First-principles data

Q: What does HSE06 hybrid DFT give for tetragonal Hg$_{5}$CrNi$_{2}$O$_{8}$ (mercury chromium nickel oxide) (P4/mmm) (remark: doubtful: it includes the strain energy of another functional's geometry)?
A: The energy of formation is -0.53 eV/atom.

Q: What does HSE06 hybrid DFT give for tetragonal Mo-Rh-Al compound Mo$_{2}$RhAl (P4/mmm)?
A: The energy of formation is -0.19 eV/atom.

Task: estimate the PET-OMAD-S (machine-learned potential) result for BaCa3Mg4Sb4H4 (I4mm).
Answer: energy of formation -0.68 eV/atom

Q: What does rev-vdW-DF2 give for monoclinic Bi$_{6}$S$_{2}$Te$_{7}$ (C2/m)?
A: The energy of formation is -0.25 eV/atom.

Task: estimate the r2SCAN meta-GGA result for tetragonal Fe$_{5}$BSi$_{2}$ (I4/mcm).
Answer: energy of formation -0.22 eV/atom

Q: What does GAM give for tetragonal Ni$_{4}$InSn$_{2}$Sb (nickel indium tin antimonide) (I4/mmm)?
A: The energy of formation is 0.28 eV/atom.

Task: estimate the AM05 result for monoclinic Ni-Cu-Sn-Bi compound Ni$_{2}$Cu$_{4}$SnBi$_{7}$ (Pm) (remark: doubtful: it includes the strain energy of another functional's geometry).
Answer: energy of formation 0.19 eV/atom

Q: What does PET-MAD-S 1.6 (machine-learned potential) give for tetragonal MgGe$_{2}$ (magnesium germanide) (I4/mmm)?
A: The energy of formation is 0.16 eV/atom.